Calculated properties

copper (Cu) (space group Fm-3m), foreign Mn atom on the (100) crystal face, (9 -1 1) vicinal slab, no reconstruction, steps ∥ [011], terraces 11.4 Å across, 1 Mn/7.6 Å of step, Mn-for-Cu substitution at the step edge
functional: PBEsol
Δz above the unrelaxed step-edge atoms: 0.05 Å
lateral position relative to the bulk-terminated step edge (lower-terrace side positive): -0.02 Å
nearest Mn–Cu separation: 2.55 Å